Computed values

Task: estimate the r²SCAN+U result for BaO₆PuTi (space group P-31c).
Answer: Ti–O nearest-neighbor distance 1.97 Å, Pu–O nearest-neighbor distance 2.06 Å and Ba–O nearest-neighbor distance 2.71 Å

Q: What does r2SCAN give for I₂Sn₂Te (space group R-3m)?
A: The r²SCAN energy gap without spin-orbit interaction is 1.06 eV.

Task: estimate the r2SCAN result for AuGeZr (space group Pnma).
Answer: ω_p 2.95 eV, Fermi velocity v_F (rms) 3.89 ×10⁵ m/s, ρ·λ 22.7 ×10⁻¹⁶ Ω m², ω_p,min 2.55 eV, largest principal value of ω_p 3.46 eV and electrical resistivity times electron mean free path (ρ·λ) for transport along the best axis 16.4 ×10⁻¹⁶ Ω m²

Q: What does HSE06 give for RbTl2F8 (space group C2/m)?
A: The calculated minimum direct band gap is 3.10 eV and the calculated band gap in the presence of spin-orbit coupling is 3.00 eV.